crystal; space group; system; theory; remark; result
the gas-phase abstraction Ti(N(CH3)2)2Cl2 + H → Ti(CH3NCH2)(N(CH3)2)Cl2 + H2; -; -; ωB97X-D3(BJ); -; "molar reaction entropy ΔrS at T = 298 K and p = 1 bar 24.8 J/(mol K); zero-point energy correction to the reaction enthalpy -4.8 kJ mol⁻¹"
reactant complex of the gas-phase oxidative addition Ir(Me-amd)(CO) + CH3CH2I → Ir(Me-amd)(C2H5)I(CO); -; "singlet; Me-amd: N,N'-dimethylacetamidinate"; ωB97X-D3(BJ); -; "interatomic distance R(C-I) for the bond cleaved during the reaction 2.14 Å; C–I Mayer BO (bond cleaved in the reaction) 0.99; distance between the Ir and C atoms that become bonded in the reaction 3.63 Å; Mayer bond order of the Ir–C bond formed in the reaction 0.02; distance between the Ir and I atoms that become bonded in the reaction 2.56 Å; Mayer bond order of the Ir–I bond formed in the reaction 0.65"
gallium zinc oxide (amorphous, 1 Ga per 1 Zn); -; "O atom (of a hydroxyl; neighbours Ga at 1.98 Å (which has 5 O), Zn at 2.08 Å (5 O), Zn at 2.25 Å (5 O); H at 0.983 Å; 0.98 Å from the defect) at interstitial H (charge +1; as a hydroxyl; nearest metals Zn at 2.5 Å, Ga at 2.5 Å, Zn at 2.5 Å, Zn at 2.6 Å and Ga at 2.8 Å)"; HSE06 on r²SCAN geometries; "such values missed their lab check; a learned potential made the glass; includes a lasting rearrangement of the glass"; "C_Q (e²qQ/h) of ¹⁷O -5.19 MHz; electric field gradient asymmetry parameter 0.66"
amorphous InGaZnO_x (In/Ga/Zn molar ratio 10/1/1); -; "In atom (bonded to 5 O; 3.88 Å from the defect) at interstitial H (charge -1; as H on metal; nearest metals Zn at 1.8 Å, In at 1.9 Å, In at 2.9 Å, In at 3.3 Å and In at 3.4 Å)"; r²SCAN; "not checked against measurements; a learned potential made the glass; the structure isn't a minimum in HSE06; usually not the lowest form at this charge; without the cell's charged background, about 0.2 eV higher per unit of positive charge; with the core hole its sign may differ"; "ΔEB(In 1s, initial state) with respect to the pristine-film In average 0.27 eV; initial-state ΔBE(In 1s) vs. the same atom without the defect -0.16 eV"
gallium zinc oxide (amorphous, 1 Ga per 2 Zn); -; "O atom (bonded to 1 Ga and 2 Zn; 2.88 Å from the defect) at an O vacancy with one H 2.1 Å away (charge +1; as H on metal; the missing O was bonded to 3 Ga; the metals nearest to the vacant site are Ga at 1.9 Å, Ga at 2.2 Å, Ga at 2.4 Å, Zn at 2.6 Å and Zn at 2.7 Å)"; r²SCAN; "not checked against measurements; a learned potential made the glass; without the cell's charged background, about 0.2 eV higher per unit of positive charge; with the core hole its sign may differ"; "ΔEB(O 1s, initial state) with respect to the pristine-film O average -0.39 eV; initial-state ΔBE(O 1s) vs. the same atom without the defect 0.01 eV"
AlTi₂N; P6₃/mmc; Mnᵢ migration; r²SCAN; -; "μ(Mn) in the lowest-energy state 2.71 Bohr magnetons; defect relaxation volume in the ground state 11.2 Å³; shortest Mn-Al distance in the lowest-energy state 2.25 Å; shortest Mn-Ti distance in the lowest-energy state 2.56 Å"
first intermediate on the H₃O⁺ acid-hydrolysis route for aqueous cleavage of the Ge–Se bond of GeH₂(OH)–SeGeH₃ (cluster model of GeSe); -; "3 further explicit waters, etchant at 1 mol/L, associative path; at this point: with the bond whole"; B3LYP-D4/C-PCM; -; length of the Ge–Se bond to the leaving group 2.486 Å
α-quartz SiO₂; P3₂21; B dopant on a Si site (B_Si); HSE; -; displacement of B from the lattice site in charge state 0 0.62 Å
surface-fluorinated monoclinic HfO₂(1̄11) (F areal density 18.3 nm⁻²); -; one impact of a neutral 50 eV Ne atom, impinging along the normal, aimed 0.1 Å from the highest Hf, with the line 0.54 Å from an F atom 1.8 Å over the top and 0.10 Å from an Hf atom in the top level, surface at 0 K; PBEsol on r²SCAN geometries; "not checked against measurements; one trajectory, not a mean"; total-energy difference, final state (relaxed slab, departed species at rest) minus initial state (undisturbed slab, free projectile) 8.38 eV
GeTe; R3m; polar rhombohedral structure, in uniaxial strain normal to (10-10), lateral lattice held; r²SCAN; -; "length of the most stretched Ge–Te bond at 3.8% tensile strain 2.971 Å; length of the most stretched Ge–Te bond at 4.5% tensile strain 3.046 Å; length of the most stretched Ge–Te bond at 6% tensile strain 3.141 Å"
hydroxyl-terminated α-Al₂O₃(0001) at a bridging OH coverage of 15.3 nm⁻²; -; "I atom (in HfI3; bonded to Hf; accepting an H bond from O; one of 3 alike) of the adsorbed product of the step O-H* + HfI4 → O-HfI3* + HI, adsorbate coverage of 0.73 per nm²"; HSE06 ΔSCF on r²SCAN+rVV10 geometries; "its lab check passed, but had no case like this; the product may have lower forms"; binding energy Eb of the iodine 3d5/2 level with respect to the vacuum level of the surface without adsorbates (calibrated to one measured line) 623.37 eV
product complex of the gas-phase reaction Hf(CH3O)(MeCp)2(CH3) + SiH(NH2)3 → HfH(MeCp)2(CH3) + Si(NH2)3(OCH3); -; "singlet; second reactant: a molecular model of a hydride on nitride; surface modeled: silicon nitride"; ωB97X-D3(BJ); -; "distance between the Si and O atoms that become bonded in the reaction 1.64 Å; Mayer bond order of the Si–O bond formed in the reaction 1.16"